First-principles data

Formula	System	Method	Remark	Segregation energy from its most stable site in bulk Ru (negative if bound) [eV]
C diffusion along the coincidence-site-lattice interface between Ru(0001) and Ti-terminated TiN(111)	periodic interface cell with 16:13 surface cells, 13.9° between the lattices, TiN strain 0.3% × 0.3%	r2SCAN	this method missed its lab check; an idealized interface	-2.02
C diffusion along the [1-100] symmetric tilt boundary with a (11-22) boundary plane in hcp Ru	-	RPBE	the same calculation in r2SCAN missed its lab check	-0.79
B diffusion along the coincidence interface of Ru(0001) with β-Si3N4(0001)	periodic interface cell with 25:3 surface cells, 30° between the lattices, Si3N4 strain 2.6% × 2.6%	RPBE	the same calculation in r2SCAN missed its lab check; an idealized interface	-1.68
Mo diffusion along the coincidence interface of Ru(0001) with O-terminated α-quartz SiO2(0001)	matched at 13:4 surface cells, rotated by 13.9°, SiO2 strained by -0.9% and -0.9%	r2SCAN	this method missed its lab check; an idealized interface; metastable, as the host can rebuild around the defect	-1.19